Calculated properties

- ErRhIn5 [P4/mmm]: MS1 net magnetic moment 0.36 μB/atom
- C6F8O4 [P-1], -3% uniaxial strain along [100]: rVV10 calculated band gap 2.85 eV